crystal; space group; system; functional; remark; result
tetragonal (P42/nmc) Hf0.5Zr0.5O2 doped with 37.5 at.% Ti (cation basis); -; stress-free, one quasi-random Ti12Hf10Zr10O64 cell; r²SCAN; "the same calculation in r2SCAN+rVV10 missed its lab check; the tetragonal cell is distorted, and is tetragonal only on average"; energy relative to the monoclinic phase 48.4 meV per formula unit
a single Ru adatom at an A step (with a square microfacet) of Cu(111); -; -; GGA-PBEsol; the adatom is metastable, as it's lower once it enters or rearranges the surface; energy at the step's foot relative to the terrace -1.188 eV
Si0.5Ge0.5(100)-(2×1), with one H on each dimer atom; -; band of the antisymmetric Mo-O stretch of O bonded to Mo (one mode per cell) at the reacting site after the step Si-H* + MoO2Cl2 → Si-MoO2Cl* + HCl, 1.2 nm² cell; r²SCAN+rVV10; "one random arrangement of the alloy; the product may have lower forms"; "harmonic wavenumber 970 cm-1; harmonic wavenumber with D in place of H 970 cm-1"
dissociative electron capture by gaseous As(O)H2 to give As(O)H + H⁻; -; -; B2GP-PLYP-D3(BJ)//ωB97X-D3(BJ); not checked against measurements; thermochemical threshold energy at 0 K 0.90 eV
amorphous Al2O3 with 7.2 OH per 100 Å² of surface; -; reaction SiH3Cl → SiH3* + Cl*, 1.11 nm² cell; rev-vdW-DF2//r²SCAN+rVV10; "r2SCAN+rVV10 missed its lab check on barriers; a lower path may exist; includes a surface proton's move; one patch of a glass that a learned potential made; the slab has a lower form"; activation barrier (from the adsorbed state) 1.21 eV
4H-SiC; -; Ni atom occupying a C lattice site, 4H polytype, quasi-cubic (k) C site, neutral, 1e20 defects/cm³; HSE06 (partly with r²SCAN force constants) + T-matrix and Boltzmann transport; "the same calculation in r2SCAN missed its lab check; from a small supercell, whose images affect the defect strongly"; "lattice thermal conductivity at 300 K (perpendicular to c) 123 W/(m K); lattice thermal conductivity at 300 K (along c) 114 W/(m K)"
the gas-phase reaction ZnF2 + NH3 → ZnF(NH2) + HF; -; -; CCSD(T)//PBE0-D3(BJ); "not checked against measurements; the saddle lies below the separated products; the reactants first form a complex; the barrier from the reactants' complex may be much higher"; activation enthalpy at 298 K (one step, from separated reactants) -17.1 kJ/mol
gas-phase reaction NbOCl3 → NbCl3 + O; -; -; r²SCAN+rVV10//PBE0-D3(BJ); not checked against measurements; reaction enthalpy at 298 K 751.2 kJ/mol
Re at the Σ5 (001) twist grain boundary in bcc Mo; -; one solute atom per 0.99 nm²; RPBE; the same calculation in r2SCAN missed its lab check; segregation energy from a substitutional site in bulk Mo (negative if bound) (most stable site) -0.43 eV
surface-bound CH3C(O)CHCCH2 on PtSi (011) in the b < a < c axis setting, Si-terminated; -; -; RPBE//rev-vdW-DF2; the same calculation in rev-vdW-DF2 missed its lab check; "adsorption energy (negative if bound) -2.27 eV; formation energy (against CH4(g), H2O(g) and H2(g)) 5.49 eV"
interstitial O at the asymmetric 52.2° grain boundary (3 -4 0)/(2 -11 10) (Σ75) in fcc Rh; -; site ranked 116 of 164 from the most stable by a learned potential, 0.92 solute atoms per nm²; GGA-PBEsol; not checked against measurements; segregation energy from its most stable site in bulk Rh (negative if bound) -0.44 eV
a-InGaO (In:Ga = 1:2); -; "Ga atom (bonded to 5 O; to 6 O without the defect; 2.46 Å from the defect) at an O vacancy (charge +2; the missing O was bonded to 2 In and 2 Ga; nearest metals In at 2.1 Å, Ga at 2.4 Å, Ga at 2.5 Å, In at 2.5 Å and Ga at 3.6 Å)"; r²SCAN; "not checked against measurements; a learned potential made the glass; without the cell's charged background, about 0.2 eV higher per unit of positive charge; with the core hole its sign may differ"; "initial-state Ga 1s binding-energy shift (relative to its element's mean in the defect-free film) -0.14 eV; initial-state Ga 1s binding-energy shift (relative to the same atom without the defect) 0.26 eV"
SiO2 in the amorphous state; -; reaction Si-O + HBr → Si-Br + H-O of one molecule with one Si-O bond, at one 1.63 Å bond picked for a low transition state, with the attacked Si bonded to 4 O, and the leaving O to 2 Si at an angle of 122° to the bond; rev-vdW-DF2 on r²SCAN+rVV10 geometries; "the same calculation in r2SCAN+rVV10 missed its lab check on reaction energies; a learned potential made the glass"; reaction energy (from the free gas and the empty glass, negative if favourable) 0.43 eV
(0001)-oriented WZ AlN between two shorted SrVO3(001) electrodes terminated by VO2 planes; -; 8 cation planes thick, cubic perovskite SrVO3 strained to fit the film, abrupt single-domain model; LDA on r²SCAN+rVV10 geometries; "the same calculation in r2SCAN+rVV10 missed its lab check; an electrode reconstructed; sensitive to spin; includes any change in the interface's bonding"; change in the electron barrier on polarization switching (pointing away from the electrode minus toward it) 1.53 eV
elementary step Al(CH3)Cl2* + * → Al(CH3)Cl* + Cl* on Ni(111); -; -; rev-vdW-DF2; this method missed its lab check; energy of the transition state relative to the gas-phase reactant -1.77 eV
ZnInGaO4; R3m; Nb atom occupying a Zn lattice site; r²SCAN with HSE06 band edges; a further charge may be stable; "highest stable charge 3 e; lowest stable charge 1 e"
an 8-layer stack of H-MoTe2 in AbA BcB CaC AbA BcB CaC AbA BcB stacking; -; sites lettered from the bottom, anions in capitals; r²SCAN+rVV10; not checked against measurements; "interlayer binding energy (per interface) 21.75 meV/Å²; electrostatic potential step (vacuum above minus below) -367.0 mV; out-of-plane 2D polarization (positive upward) -3.249 pC/m"
the gas-phase dissociative electron attachment e⁻ + RuO2H → Ru(O)H + O⁻; -; -; PBE0-D3(BJ)//ωB97X-D3(BJ); not checked against measurements; thermochemical threshold energy at 0 K 3.53 eV
additional F adatom on Ir(111) already carrying 13.6 F atoms/nm²; -; 1.03 nm² cell; rev-vdW-DF2; -; "net Bader charge on the adsorbate -0.44 e; work function change on adsorption 0.10 eV; highest harmonic wavenumber of the adsorbate 577 cm-1"
the reaction cyclo[C(CCH2)CHCH(O)CHCH]* + O* → cyclo[C(CCH)CHCH(O)CHCH]* + OH* on Ru(10-11); -; -; harmonic transition-state theory on r²SCAN+rVV10//rev-vdW-DF2; the same calculation in rev-vdW-DF2 missed its lab check on barriers; "log10 of the forward rate constant in s⁻¹ (200 °C, per site at unit coverages) -1.3; log10 of the forward rate constant in s⁻¹ (300 °C, per site at unit coverages) 1.2; log10 of the forward rate constant in s⁻¹ (400 °C, per site at unit coverages) 2.9; log10 of the backward rate constant in s⁻¹ (300 °C, per site at unit coverages) 2.0"
one Cr atom on free-standing monolayer h-BN with a six-atom hole (one ring); -; -; rev-vdW-DF2 on r²SCAN+rVV10 geometries; the same calculation in r2SCAN+rVV10 missed its lab check; "binding energy (at its deepest site, against the free atom, positive if bound) 4.60 eV; energy relative to an adatom on the pristine sheet (at its deepest site) -4.35 eV"
interstitial O in amorphous In-Ga-Zn-O with an In:Ga:Zn atomic ratio of 3:1:1; -; at a site where it rests at charge 0 as a peroxide ion, with O bonded to In at 2.16 Å, In at 2.19 Å, and O bonded to In at 2.16 Å, In at 2.19 Å, Zn at 2.48 Å; HSE06 (relaxed in HSE06); "a learned potential made the glass; not checked against measurements, and a related check on crystals missed; one site in one model"; effective correlation energy U -0.17 eV
free-standing (001) slab of tetragonal (P42/nmc) HfO2 with 12 cation layers; -; indexed on a 3.6 × 3.6 × 5.2 Å cell, bare; r²SCAN+rVV10; "not checked against measurements; the k-mesh can miss a band edge"; "ionisation energy (mean of both faces) 7.68 eV; electron affinity (mean of both faces) 3.43 eV; calculated band gap (counting any surface states) 4.25 eV"
CoAl; Pm-3m; one F atom captured by the Al monovacancy, F next to 4 Al and 1 Co, one Co atom moved from its own site to a site of Al; r²SCAN; "not checked against measurements; run without spin, though r2SCAN would give the crystal moments; run without spin, though it lies lower with spin"; "binding energy of interstitial F to the vacancy (positive if they attract, without zero-point energy) 2.58 eV; binding energy of interstitial F to the vacancy (positive if they attract, with zero-point energy) 2.62 eV"